bismuth cluster (n = 5) on a bare GaAs(110) substrate, lowest-energy geometry found, no chemical reaction with the support
functional: rev-vdW-DF2
remark: the same calculation in r2SCAN+rVV10 missed its lab check
energy gain per atom on clustering of isolated adatoms (positive if clustering is favorable): 0.67 eV
binding energy of one atom to the rest of the adsorbed cluster, relative to an isolated adatom (positive if bound): 0.35 eV
average binding energy per atom of the supported cluster, free-atom reference (positive = bound): 2.72 eV
binding energy relative to separate adsorbed clusters of 3 and 2 atoms (positive if bound): 1.43 eV

bare bixbyite In2O3(111), O atom (bonded to C, and to 2 In of the surface) of intact adsorbed HCOOH, coverage 0.56 per nm²
functional: r2SCAN+rVV10
remark: at best metastable, as a reacted form is lower; a bond of the surface opens
O-C bond distance: 1.43 Å
closest O–In contact distance to the surface: 2.17 Å
d_max(O–In_surf): 2.19 Å
vertical distance above the highest heavy atom of the adsorbate-free surface: 0.1 Å

Rh(100) with adsorbed cyclo-CCH(O)CH2CH2CCHCHCH
functional: rev-vdW-DF2
minimum bond length from adsorbed-species oxygen to surface rhodium: 2.10 Å
minimum bond length from adsorbed-species carbon to surface rhodium: 1.98 Å
internal O-C bond length of the adsorbate: 1.44 Å
longest carbon-carbon bond length in the adsorbate: 1.55 Å

3C-SiC in No. 216, antisite C on the Si sublattice complexed with an Al-for-Si substitution (C_Si–Al_Si), 3C polytype, charge 0, spin 1/2, about Cs symmetry, nucleus: C with 4 C at 1.59 to 1.69 Å, part of the defect, 1.59 Å from the atom with the most spin
functional: HSE06 hybrid DFT
smallest-magnitude principal value of the ¹³C hyperfine tensor: -15.9 MHz
principal ¹³C hyperfine coupling constant of intermediate magnitude: -19.3 MHz
¹³C hyperfine principal value Azz (largest in magnitude): -20.2 MHz
part of the ¹³C hyperfine constant a_iso due to core-electron spin polarization: 0.91 MHz